First-principles data

CaLuNi2As2 [P-3m1] | PBEsol | bulk elastic modulus: 98 GPa
AlHfPd2 [P4/mmm] | PBEsol | bulk elastic modulus: 165 GPa
TiNiB$_4$ [Cmmm] | PBEsol | bulk elastic modulus: 253 GPa
RuTaO$_4$ [I4$_1$md] | SevenNet-l3i5 (machine-learned potential) | bulk elastic modulus: 239 GPa
In3AlP3Bi [Cm] | PBEsol | bulk elastic modulus: 59 GPa
Ag$_2$SbTe [P$\bar{6}$m2] | MACE-MPA-0 (machine-learned potential) | bulk elastic modulus: 57 GPa
Rb2ZrF4Cl2 [C2/m] | PBEsol | bulk elastic modulus: 16 GPa
GaAlSe$_3$ [Cc] | PBEsol | bulk elastic modulus: 32 GPa
TiCrN [P4/nmm] | PET-OMat-S (machine-learned potential) | bulk elastic modulus: 237 GPa
monoclinic AlGaIn2Sb4 [No. 8] | SevenNet-0 (machine-learned potential) | bulk elastic modulus: 40 GPa
Rb2SrSnTe4 [I-42m] | PBEsol | bulk elastic modulus: 16 GPa
SrScSb [I4/mmm] | HSE06 | bulk elastic modulus: 47 GPa
SrSnNb$_2$O$_8$ [C2/m] | PBEsol | bulk elastic modulus: 47 GPa
CuAlI$_4$ [I$\bar{4}$] | PET-OMAD-S+D3(BJ) (machine-learned potential) | bulk elastic modulus: 18 GPa
Pt$_4$InSn$_7$ [P$\bar{4}$3m] | PET-OMAD-S (machine-learned potential) | bulk elastic modulus: 95 GPa
InAlBP3 [P3m1] | PBEsol | bulk elastic modulus: 87 GPa